Calculations on the (0001) surface of ilmenite zinc metastannate (18.7 Å thick) with GGA-PBEsol yield an electron affinity of 5.22 eV.
Calculations on the (010) surface of Ge5STe4 (Cm) (4.2 Å film) with GGA-PBE yield an electron affinity of 3.98 eV.